Simulation summary

HSE06@PBE gives Ca$_2$SbCl (space group P3m1, No. 156) a calculated smallest direct gap of 1.914 eV.

GGA-PBE gives Pb$_2$ZrTiO$_6$ (space group Cm, No. 8) a calculated smallest direct gap of 2.847 eV.

HSE gives PbSi$_4$C$_5$ (space group R3m, No. 160) a calculated smallest direct gap of 1.848 eV.

HSE06@PBE predicts that In$_2$GeSiO$_7$ (space group Cm, No. 8) (-3% strain along the [100] axis, no transverse cell relaxation) has a calculated smallest direct gap of 4.604 eV.

As measured, ZnS (P63mc) has a band gap of 3.84 eV (6H). HSE06@PBE predicts that 6H-ZnS has a calculated smallest direct gap of 3.198 eV.

TASK predicts that Sn$_3$Ge$_4$SeTe$_6$ (space group Cm, No. 8) (-3% equibiaxial strain in (001)) has a calculated smallest direct gap of 0.495 eV.

WC gives ZrSiO$_4$ (space group P$\bar{4}$m2, No. 115) a calculated smallest direct gap of 2.365 eV.

r²SCAN gives an isolated sheet of PtSe$_2$ (uniaxially strained in-plane by +1%, normal to a shortest lattice vector, remaining dimensions unchanged) a calculated smallest direct gap of 1.750 eV.

SCAN predicts that Pb$_2$HfTiO$_6$ (space group P4mm, No. 99) (+2% equibiaxial strain in (001)) has a calculated smallest direct gap of 3.035 eV.

GGA-PBE gives CdGe$_2$SiS$_5$ (space group Cm, No. 8) a calculated smallest direct gap of 0.934 eV.

B3LYP gives WMo$_3$O$_{12}$ (space group Pm, No. 6) (-1.2% equibiaxial strain in (001)) a calculated smallest direct gap of 3.721 eV.

HSE06@PBE predicts that Mg$_4$TeSe$_3$ (space group P$\bar{4}$3m, No. 215) has a calculated smallest direct gap of 2.940 eV.